Simulation summary

ordered In0.25Ga0.75P0.25Sb0.25As0.5 (Pmm2) was studied in vdW-DF3-opt1, where its energy of mixing from InGa3PAs3 and InGa3PSb3 in the Pmm2 structure equals 1.642 meV/atom.